DFT results

| formula | symmetry | system | method | result | observed |
|---|---|---|---|---|---|
| In2ScGa2AlN6 | Cm | - | DFT-PBEsol | hole effective mass mh* harmonically averaged over directions 1.170 m₀ | - |
| wurtzite AlSb | - | biaxially strained by -4.5% in the (0001) plane, cell otherwise fixed | DFT (LDA) | hole effective mass mh* harmonically averaged over directions 0.256 m₀; strain-induced change in total energy 55.53 meV/atom; direction-averaged in-plane stress σip (positive for tension) -7.637 GPa | unstrained AlSb (zincblende, F-43m): hole mass = 0.4 m_e (300 K) |